Calculated properties

ZrS2, two-dimensional (2D) nanosheet; PBEsol; E_vac − E_CBM: 5.34 eV
SnSe, sheet, +3% biaxial strain in its plane; WC; E_vac − E_CBM: 3.67 eV
GaB3N2P2, two-dimensional (2D) nanosheet; r2SCAN (remark: doubtful); E_vac − E_CBM: 3.43 eV
ScGeBiTe4, two-dimensional (2D) nanosheet, both in-plane lattice constants changed by +1.5%; r2SCAN (remark: doubtful); E_vac − E_CBM: 5.10 eV
HfSn2S6, two-dimensional (2D) nanosheet, using the Sn2PtS6 cell parameters; MS0; E_vac − E_CBM: 5.35 eV
WMoO6, sheet, +0.8% biaxial strain in its plane; PBEsol (remark: doubtful); E_vac − E_CBM: 6.94 eV
SnS2, two-dimensional (2D) nanosheet, both in-plane lattice constants changed by +2%; SCAN; E_vac − E_CBM: 5.29 eV
BiOCl, sheet; PBEsol; E_vac − E_CBM: 4.64 eV
Sb4SSeTe4, two-dimensional (2D) nanosheet, uniaxial strain εxx = +2%, x ∥ shortest lattice vector; PBEsol (remark: doubtful); E_vac − E_CBM: 4.22 eV
HfSn2Se6, sheet, on the lattice of HfSn2S6; r²SCAN+rVV10; E_vac − E_CBM: 5.30 eV
HfZrTi2Se8, sheet; N12-SX; E_vac − E_CBM: 5.02 eV
MgCl2, two-dimensional (2D) nanosheet, both in-plane lattice constants changed by +1%; HSE06; E_vac − E_CBM: 1.83 eV
CdI2, two-dimensional (2D) nanosheet; LDA; E_vac − E_CBM: 4.01 eV
ZnCl2, two-dimensional (2D) nanosheet; r2SCAN; E_vac − E_CBM: 2.84 eV
ordered AlSe0.5S0.5, two-dimensional (2D) nanosheet, using the Ga2SeS cell parameters; PBEsol; E_vac − E_CBM: 4.04 eV
ordered AlTe0.5Se0.5, two-dimensional (2D) nanosheet; HLE17 (remark: doubtful); E_vac − E_CBM: 4.42 eV
Sn5CdO6, two-dimensional (2D) nanosheet, both in-plane lattice constants changed by +1.6%; LDA (remark: doubtful); E_vac − E_CBM: 3.50 eV
CoCrS2Br2, sheet; HSE06; E_vac − E_CBM: 5.24 eV
Pb2SSe, sheet, +1.6% biaxial strain in its plane; LDA (remark: doubtful); E_vac − E_CBM: 3.39 eV
Pt3S2Te2Se2, two-dimensional (2D) nanosheet, both in-plane lattice constants changed by -1%; PBEsol; E_vac − E_CBM: 4.41 eV
GdI3, two-dimensional (2D) nanosheet; EV93; E_vac − E_CBM: 4.34 eV
As2Se3, two-dimensional (2D) nanosheet, both in-plane lattice constants changed by +2.4%; r2SCAN; E_vac − E_CBM: 4.77 eV
CuCl2, two-dimensional (2D) nanosheet, uniaxial ΔL/L0 = -1.2% along the in-plane direction orthogonal to a shortest lattice vector; r²SCAN+D4; E_vac − E_CBM: 6.30 eV
PbI2, two-dimensional (2D) nanosheet, both in-plane lattice constants changed by +1%; r2SCAN; E_vac − E_CBM: 3.85 eV